orthorhombic HfTi2O [Cmmm]
functional: DFT-PBEsol
formation energy from the elements: -1.51 eV atom⁻¹

orthorhombic Sr4AlGe3 [Pmm2]
functional: DFT (r2SCAN)
formation energy from the elements: -0.63 eV atom⁻¹

hexagonal TiMoNi6 [P-6m2]
functional: DFT (r2SCAN)
formation energy from the elements: -0.23 eV atom⁻¹

In2(C2O4)(SeO3)2·4H2O [P-1]
functional: r2SCAN+rVV10
formation energy from the elements: -1.21 eV atom⁻¹

Sr3BiBr3 [Pm-3m]
functional: DFT (r2SCAN)
formation energy from the elements: -1.96 eV atom⁻¹

monoclinic CaBCl5 [Cm]
functional: r2SCAN+rVV10
formation energy from the elements: -1.69 eV atom⁻¹

hexagonal MoB2 [P6_3/mmc]
functional: DFT (r2SCAN)
formation energy from the elements: -0.34 eV atom⁻¹
experimental value: MoB2 (phase not stated): formation enthalpy = -23 kcal/mol, or -0.332 eV/atom (298 K)

Li4MoO5 [P-1]
functional: DFT (r2SCAN)
formation energy from the elements: -2.30 eV atom⁻¹

monoclinic LiBa2Fe2N3 [C2/c]
functional: DFT (r2SCAN)
formation energy from the elements: -0.65 eV atom⁻¹

triclinic KAlSi2O6 [P1]
functional: DFT (r2SCAN)
formation energy from the elements: -2.99 eV atom⁻¹
experimental value: KAlSi2O6 (leucite, I41/a): formation enthalpy = -2942 kJ/mol (298 K)

La2O2Te [I4/mmm]
functional: r2SCAN+rVV10
formation energy from the elements: -3.34 eV atom⁻¹

monoclinic SrCo2PtO6 [C2/m]
functional: DFT (r2SCAN)
formation energy from the elements: -1.56 eV atom⁻¹

tetragonal LaNb4O6 [P4/mmm]
functional: DFT (r2SCAN)
formation energy from the elements: -2.64 eV atom⁻¹

monoclinic Y3InSb4O16 [P2/c]
functional: hybrid DFT (HSE06)
formation energy from the elements: -2.21 eV atom⁻¹

rhombohedral SrB2H6 [R3m]
functional: r2SCAN+rVV10
formation energy from the elements: -0.43 eV atom⁻¹

tetragonal CaPdCuGe2 [I-4m2]
functional: DFT-PBEsol
formation energy from the elements: -0.57 eV atom⁻¹

cubic Dy4Rh3Pd2Bi4 [P-43m]
functional: DFT (r2SCAN)
formation energy from the elements: -0.83 eV atom⁻¹

orthorhombic LiAgO2 [Pnma]
functional: DFT (r2SCAN)
formation energy from the elements: -0.82 eV atom⁻¹

SrICl [Pnma]
functional: r2SCAN+rVV10
formation energy from the elements: -2.47 eV atom⁻¹

hexagonal LiTaO2 [P6_3/mmc]
functional: DFT (r2SCAN)
formation energy from the elements: -2.59 eV atom⁻¹

monoclinic Sr(SCN)2 [C2/m]
functional: DFT (r2SCAN)
formation energy from the elements: -0.53 eV atom⁻¹

Y5S4 [R-3m]
functional: DFT (r2SCAN)
formation energy from the elements: -2.00 eV atom⁻¹

tetragonal LaPaO4 [P4/mmm]
functional: DFT (r2SCAN)
formation energy from the elements: -3.95 eV atom⁻¹

KBO2 [Fd-3m]
functional: DFT (r2SCAN)
formation energy from the elements: -2.23 eV atom⁻¹
experimental value: KBO2 (R-3c): formation enthalpy = -981.6 kJ/mol (298.15 K)

tetragonal HfBeAs [P4/nmm]
functional: DFT (r2SCAN)
formation energy from the elements: -0.36 eV atom⁻¹

Ba7Mg [P4/mmm]
functional: DFT (r2SCAN)
formation energy from the elements: -0.02 eV atom⁻¹

orthorhombic Cd3In2Te5Cl2 [Pmma]
functional: r2SCAN+rVV10
formation energy from the elements: -0.68 eV atom⁻¹

YRh6Ge4 [P-6m2]
functional: DFT (r2SCAN)
formation energy from the elements: -0.78 eV atom⁻¹

B1 NbO
functional: DFT (r2SCAN)
formation energy from the elements: -1.41 eV atom⁻¹
experimental value: NbO (Pm-3m): formation enthalpy = -405.8 kJ/mol, or -2.103 eV/atom (298 K)

NH4BeF3 [P21/c]
functional: r2SCAN+D3
formation energy from the elements: -1.82 eV atom⁻¹

tetragonal ZnWO2Cl4 [I-4m2]
functional: r2SCAN+D4
formation energy from the elements: -1.64 eV atom⁻¹

Ag2Te3 [C2]
functional: r2SCAN+rVV10
formation energy from the elements: -0.02 eV atom⁻¹